r²SCAN predicts that HfPd8 [I4/mmm] has an energy of formation of -0.45 eV per atom.
HSE06 gives BaTi2O5 [Pnma] an energy of formation of -3.25 eV per atom.
optB86b-vdW predicts that Sr2PdAl [R3m] has an energy of formation of -0.47 eV per atom.
r²SCAN predicts that TcSb2 [Pnnm] has an energy of formation of -0.06 eV per atom.
r²SCAN gives Hf2Ni3Al5 [Cmc2_1] an energy of formation of -0.61 eV per atom.
r²SCAN predicts that LaSn2 [Cmmm] has an energy of formation of -0.71 eV per atom.
r²SCAN gives TbFeSi2 [Cmcm] an energy of formation of -0.62 eV per atom.
r2SCAN+U gives ordered Sr1.75Ca0.25MnFeO6 [R3m] an energy of formation of -2.37 eV per atom.
r²SCAN gives Rb2TeO3 [C2/m] an energy of formation of -1.60 eV per atom.
r²SCAN gives SrTbF5 [P2_1/c] an energy of formation of -4.35 eV per atom.
rev-vdW-DF2 gives Be3As2 [Ia-3] (without spin polarization) an energy of formation of -0.09 eV per atom.
r2SCAN+rVV10 gives Ti3GeN [Cmcm] an energy of formation of -1.31 eV per atom.